Computed values

| Formula | Space group | Theory | Bulk elastic modulus [GPa] |
|---|---|---|---|
| B2CsNa4O6Rb | Pmm2, No. 25 | PBE | 46 |